{"formula": "trigonal RuSi15C16(10-10) slab", "sg": "No. 156", "xc": "DFT (r2SCAN)", "remark": "may be polar", "γ_surf [J/m²]": 2.54}
{"formula": "Tm3Bi13O24", "sg": "P1", "xc": "DFT (r2SCAN)", "heat of formation [eV/atom]": -1.76}
{"formula": "tetragonal Pb15NiS32(112) slab", "sg": "No. 79", "case": "ISPIN = 1", "xc": "DFT (r2SCAN)", "γ_surf [J/m²]": 0.28}
{"formula": "orthorhombic TiMo3C3", "sg": "No. 51", "xc": "DFT (r2SCAN)", "volumetric mass density [g/cc]": 7.90, "decomposition energy ΔEd (compound minus competing phases) [meV/atom]": 87, "E_coh [eV/atom]": 6.68, "density of states at the Fermi level [per eV per atom]": 0.46}